Computed values

MgPbSnTe3 in P3m1, no. 156, ε_[0001] = +3%, uniaxial | DFT-HSE06 | volume 31 Å^3/atom
YCoGa5 in P4/mmm, +1.5% biaxial strain in the (001) plane | DFT-r2SCAN | volume 17 Å^3/atom